Computed values

compound	case	theory	remark	trap energy E$_T$ − E$_V$ for the +3/+1 transition, with respect to the a-Al$_2$O$_3$ valence band [eV]
an O vacancy with added H near the interface of amorphous Al2O3 on amorphous SiO2	1.7 Å into the amorphous SiO2 from interface 1	TASK	one site in one model; the passivant doesn't stay bonded at the defect; the same calculation in HSE06 missed its lab check	1.04